Calculated properties

* amorphous InGaZnO4, O atom (bonded to 3 In and 1 Zn; 2.78 Å from the defect) at an O vacancy holding one H (charge -1; as H on metal; the missing O was bonded to 3 In; nearest metals In at 1.9 Å, In at 2.0 Å, In at 2.2 Å, Zn at 3.0 Å and In at 3.1 Å): r²SCAN (remark: such values missed their lab check; a learned potential made the glass; it may ionize in a larger cell; metals trap two of the electrons, and in HSE06 such forms are almost never as stable as charge +1; the sign means little, as η is near 1) C_Q(¹⁷O) -1.80 MHz, η_Q 0.98